Q: What does r2SCAN+rVV10 give for polar orthorhombic (Pca21) Hf0.5Zr0.5O2 with Ga on 6.25% of the cation sites and F on 3.12% of the anion sites (fully relaxed, single Hf15Zr15Ga2O62F2 SQS)?
A: The mean Bader charge of Ga is 2.01 e, the mean Bader charge of Hf is 2.73 e, the mean Bader charge of Zr is 2.69 e, the mean Bader charge of O is -1.35 e and the mean Bader charge of F is -0.80 e.

Q: What does r2SCAN+rVV10 give for cubic rocksalt (B1) GaN with calcium and tantalum substituting 8.33% and 4.17% of the cations, respectively (fully relaxed, single Ga42Ca4Ta2N48 SQS)?
A: The mean Bader charge of Ga is 1.72 e, the mean Bader charge of Ta is 2.67 e, the mean Bader charge of Ca is 1.43 e and the mean Bader charge of N is -1.73 e.

Q: What does r2SCAN+rVV10 give for Ga-doped m-Hf0.5Zr0.5O2 (P21/c), 12.5 cat% Ga, with 3.12% compensating O vacancies (epitaxial constraint: polar phase (001), biaxial strain +2%, orientation of lowest energy for this phase, 1 SQS, Hf14Zr14Ga4O62)?
A: The mean Bader charge of Ga is 2.01 e, the mean Bader charge of Hf is 2.72 e, the mean Bader charge of Zr is 2.67 e and the mean Bader charge of O is -1.35 e.

Task: estimate the r2SCAN meta-GGA result for amorphous gallium-zinc oxide with a cation ratio of Ga:Zn = 2:1 (remark: a learned potential made the glass).
Answer: mean Bader charge of Ga 1.96 e, mean Bader charge of Zn 1.33 e and mean Bader charge of O -1.31 e